First-principles data

r2SCAN ΔSCF on r2SCAN+rVV10 geometries predicts that a surface Ir atom (bonded to 9 Ir, and to O of the adsorbate; level with the adsorbate-free surface's top heavy atom) beside intact adsorbed MeOH on bare Ir(111) (coverage 0.98 per nm²) has an Ir 4f7/2 core-level binding energy relative to E_F (calibrated against one experimental peak) of 60.66 eV, an Ir 4f7/2 CLS relative to the substrate component of -0.15 eV, a ΔBE_initial(Ir 4f7/2) vs. substrate peak of -0.16 eV and a core-hole screening contribution to the Ir 4f7/2 BE shift relative to the substrate signal of 0.01 eV.